When La3GeTe2 (space group Immm) is calculated with r²SCAN+rVV10, the maximum ρλ over the transport axes is 33.3 ×10⁻¹⁶ Ω m².